Sn2HfS2Te2Se2 (Cm) by rev-vdW-DF2 (remark: doubtful: the cell and its end members may not have kept one structure) -> enthalpy of mixing ΔH_mix from the Cm end members HfSn2S2Se4 and HfSn2S2Te4 1.652 meV atom⁻¹